DFT results

At the optPBE-vdW level, FeMnSi (P3m1, no. 156) (remark: not the ground state) shows a largest atomic spin magnetic moment of 2.173 μ_B.
According to MS-PBEl, Mg2Fr4Se3S (Cm, no. 8) has a directional harmonic mean hole mass ⟨1/mh*⟩⁻¹ of 1.597 mₑ and an alloy formation enthalpy from the Ibam parent compounds Fr2MgS2 and Fr2MgSe2 of 1.080 meV per atom.
According to DFT (PBEsol), a scandium atom occupying a tantalum lattice site (site 1 of 3) in W2Ta5Ti5 (C2/m, no. 12) (1-in-15 replacement) has a N(E) within ~0.4 eV of EF of 1.374 states/eV per atom.
At the DFT (PBEsol) level, the (010) face of Bi2AgS3F (P21/m, no. 11) (5.9 Å thick film) shows a computed smallest valence-to-conduction band gap at the same k-point of 0.848 eV.
At the r2SCAN+D3(BJ) level, a gallium atom occupying a cadmium lattice site in CdSrRb2As2 (P-4m2, no. 115) (1-in-4 replacement) shows a substitution energy E_sub of 0.83 eV.
According to optPBE-vdW, Ni3PdTi2ZrP4 (Pm, no. 6) has a computed band gap of 0.00 eV.
According to DFT (PBEsol), the (100) face of PtCaSiGe2 (I4mm, no. 107) (8.7 Å thick film) has a surface energy of 0.89 J/m².
At the DFT (PBEsol) level, the (100) face of In4TlI5 (Immm, no. 71) (9.6 Å thick film) shows an E_vac − E_CBM of 3.08 eV.
According to MS1, InLaCa2Se3S (Pm, no. 6) has a volume per atom of 28.2 Å^3/atom.
According to HSE06 hybrid DFT, the (10-10) face of Al3PAs2 (P63mc, no. 186) (3.4 Å thick film) has an E_vac − E_CBM of 2.84 eV.
At the r2SCAN meta-GGA level, the (100) face of AgScSrTe3 (P21/m, no. 11) (16.2 Å thick film) shows an E_vac − E_CBM of 4.58 eV.
According to DFT-LDA, a gallium atom occupying a zinc lattice site in Zn4Mg5 (I4/mmm, no. 139) (1-in-12 replacement) has a N(E) within ~0.4 eV of EF of 0.347 states/eV per atom.
At the r2SCAN meta-GGA level, an arsenic atom occupying a selenium lattice site (site 2 of 3) in Pb7S4Se3 (P1, no. 1) (1-in-6 replacement) shows an a of 4.263 Å, a unit-cell edge length b of 4.263 Å, a c-axis lattice parameter of 21.53 Å, a mean distance between the dopant and its 6 nearest neighbours of 3.019 Å and a per-atom volume change ΔV/V0 of -0.573 %.
At the DFT (PBEsol) level, ScAl5N6 (P31m) shows a lowest optical phonon frequency at Γ (imaginary shown as negative) of 222.1 cm^-1.
According to r2SCAN+D3(BJ)-ATM, the (11-20) surface of TiMo3Ga2C2 (P3m1) (6.1 Å film) has a WF of 3.80 eV.
According to optB88-vdW, the (100) face of CuAgBaSb2 (P4/nmm, no. 129) (4.7 Å thick film) has a N(E) within ~0.2 eV of EF of 0.472 states/eV per atom.